| compound | space group | case | theory | result |
|---|---|---|---|---|
| AlZr4InC2 | P-6m2 | on the lattice of MgZr4InC2 | DFT (PBEsol) | intrinsic resistivity at 300 K 19.1 uOhm cm |
| AlLi2NaF6 | R-3, rhombohedral | - | MS-B86bl | theoretical band-gap energy 8.18 eV |